Calculated properties

Li2Ge2Se5 in C2 by r2SCAN → partial charge on selenium from Bader analysis -0.77 e